optB88-vdW//r2SCAN+rVV10 predicts that the reaction [C6H6N]* + HfCl4 → Cl* + [C6H6N]HfCl3 at a full inhibitor layer of aniline (bound by aniline → C6H6N* + H*; 4.5 per nm²), less one molecule per cell, on clean C54-TiSi2(001) (1.57 nm² supercell) (remark: not checked against measurements; the slab has a lower form) has an overall energy change of reaction from isolated reactants to isolated products of 0.58 eV. hybrid DFT (HSE06) gives antiperovskite Y3TlC [Pm-3m] (r2SCAN structure) (remark: its Fermi surface is small, so slight doping could change this greatly) a mean Fermi velocity vF of 3.36 ×10⁵ m/s. transition-state theory on r2SCAN+rVV10 predicts that the reaction Mo(PhEt)2 → C16H19Mo* + H* (by C-H scission; Mo(PhEt)2 = bis(ethylbenzene)molybdenum) at a full inhibitor layer of ethanol (bound by EtOH → C2H5O* + ½ H2; 6.7 per nm²), less one molecule per cell, on clean (110) facet of W (1.48 nm² supercell, gas pressure 10 Pa) (remark: not checked against measurements; an unconfirmed saddle; the inhibitors move aside, over an unknown barrier; the reference layer relaxed to a lower form; with estimated vibrations) has an Arrhenius activation energy of the reaction from the adsorbed state at 250 °C of 1.03 eV, a lg(A/s⁻¹) for the forward reaction of the adsorbed reactant, T = 250 °C of 11.6, a log10 of the rate constant from the adsorbed state in s⁻¹ at 250 °C of 1.7, a decadic logarithm of the reverse reaction rate constant, k in s⁻¹, at 250 °C of 1.1 and a log10 of the reactive sticking coefficient at 250 °C of -12.9. CCSD(T)//PBE0-D3(BJ) predicts that the gas-phase reaction GeMe3(NHMe) → GeHMe3 + HN=CH2 (remark: not checked against measurements) has a reaction enthalpy ΔHr at T = 298 K of 113.9 kJ/mol. PBE0-D3(BJ)/SMD//B3LYP-D4 gives W–O bond scission in WO2(OH)-OWO2OH, a molecular model of WO3, via acidic hydrolysis with H3O⁺ in water (microsolvated by 3 additional H2O, c(etchant) = 1 mol/L, bond hydrolysis) (remark: this method missed its lab check; probably too high, as the hydronium must stay beside the bond; the metal has fewer neighbors than in many solids, so may react far more easily than its film; the metal may hold too few waters; ωB97M-V's barriers on metals are below measured ones; forms with a further bridge, which can be much lower, were left out) a ΔG‡ at 25 °C (maximum rise in G from the reactants or any prior minimum) of 52.1 kJ/mol and a log₁₀(k_TST/s⁻¹) per bond (25 °C, [etchant] = 1 M) of 3.7. CCSD(T)//ωB97X-D3(BJ) predicts that cleavage of the Ga(OH2)–H bond in gas-phase GaH(OH2) (remark: not checked against measurements) has a dissociation energy at 0 K of 2.87 eV. r2SCAN on r2SCAN+rVV10 geometries predicts that a C atom (in C10H9Ru; bonded to H, 2 C and Ru, and to Ru of the surface) of the adsorbed product of the step RuCp2 → C10H9Ru* + H* (RuCp2 dissociates at a C-H bond of a ring) on Ru(0001), with a quarter layer of O in hcp hollows (2×2) (coverage 0.99 per nm²) (remark: the product may have lower forms) has a ground-state QTAIM charge of C of -0.24 e, a Bader charge on C in the core-hole state, including the charge of the hole of -1.24 e and a Bader electrons gained by the adsorbate upon core-hole creation (overestimates the charge transfer) of 0.62. RPBE on rescaled r2SCAN geometries predicts that a free-standing 2.98 nm thick (100) film of Ta [Im-3m] (18 atomic layers, 300 K, current along [001]) (remark: not checked against measurements) has a ballistic conductance per unit width at E − EF = -0.2 eV of 61.6 G₀/nm, a ballistic conductance per unit width at E − EF = -0.1 eV of 56.9 G₀/nm, a ballistic conductance per unit width at E − EF = +0.1 eV of 47.0 G₀/nm and a ballistic conductance per unit width at E − EF = +0.2 eV of 43.3 G₀/nm. r2SCAN+rVV10 gives ZB Zn0.67Mg0.33O containing titanium dopants on 2.08% of cation sites and compensating cation vacancies at a site fraction of 2.08% (zero stress, one Zn30Mg16TiO48 special quasirandom structure (SQS)) a volume per cation site of 23.50 Å3. r2SCAN+rVV10 predicts that 4-atom copper cluster on an unsupported MoS2 monolayer with one out of 16 upper-layer S atoms missing (no reaction with the surface) (remark: this method missed its lab check; the flat form isn't level) has an energy of the heaped or upright form less the flat-lying form of -0.62 eV. rev-vdW-DF2 gives the reaction Ta((CH3)3CNH)(NH3)* → Ta((CH3)3CNH)(NH2)* + H* on N-terminated ε-TaN(10-11) (remark: this method missed its lab check; the barrier may be too low, as DFT didn't follow the whole path) an activation barrier relative to the adsorbed reactant of 0.50 eV. ωB97M-V//PBE0-D3(BJ) predicts that the gas-phase reaction SiI(NMe2)3 → SiI(NMe2)2 + NMe2 (remark: not checked against measurements) has a ΔH_diss(298 K) of the bond of 404.7 kJ/mol, a G(products) − G(reactants) at 298 K and 1 bar of 344 kJ/mol, a G(products) − G(reactants) at 500 K and 1 bar of 301 kJ/mol and a G(products) − G(reactants) at 700 K and 1 bar of 260 kJ/mol.